Task: estimate the r2SCAN result for a (110)-oriented surface of Sm₃Au₃Bi₄ (I4̄3d) (remark: may be polar).
Answer: γ_surf 0.86 J m⁻²

Task: estimate the r2SCAN result for the (001) surface of HfAg3 (P4/nmm).
Answer: γ_surf 0.95 J m⁻²

Q: What does r2SCAN+rVV10 give for a (010)-oriented surface of ZnInON (Pca2₁)?
A: The γ_surf is 1.10 J m⁻².

Task: estimate the r2SCAN result for the (210) surface of HfTiSb (Pnma).
Answer: γ_surf 1.31 J m⁻²

Task: estimate the r2SCAN+rVV10 result for a (102)-oriented surface of beta-dibarium titanate.
Answer: γ_surf 0.87 J m⁻²

Task: estimate the r2SCAN+rVV10 result for a (101)-oriented surface of TlIn₅S₆ (P2₁/m).
Answer: γ_surf 0.40 J m⁻²

Task: estimate the r2SCAN result for a (010)-oriented surface of Cu₂CdSiTeS₃ (Cm).
Answer: γ_surf 0.48 J m⁻²

Task: estimate the r2SCAN result for a (111)-oriented surface of Na₂MnCl₄ (Pbam).
Answer: γ_surf 0.24 J m⁻²

Task: estimate the r2SCAN+rVV10 result for the (010) surface of wolframite-type MgWO4 (P2/c).
Answer: γ_surf 0.85 J m⁻²

Task: estimate the r2SCAN result for a (101̄4)-oriented surface of PrAgAl₂ (R3̄m).
Answer: γ_surf 1.26 J m⁻²

Task: estimate the r2SCAN+rVV10 result for a (110)-oriented surface of K₂Sb₄S₇ (C2/c).
Answer: γ_surf 0.31 J m⁻²

Q: What does r2SCAN give for the (0001) surface of CaLa2C (P-3m1)?
A: The γ_surf is 0.50 J m⁻².